Computed values

formula, case, theory, remark, harmonic normal-mode frequency [cm^-1]
"SiO2 (amorphous, surface OSiMe3: 2.1 nm⁻², surface OH: 2.1 nm⁻²)", "band of the antisymmetric Si-O stretch of OH bonded to Si (one mode per cell), 1.5 nm² cell", GGA-PBEsol, "such values missed their lab check in r2SCAN+rVV10; one small patch, and a learned potential made the glass", 1043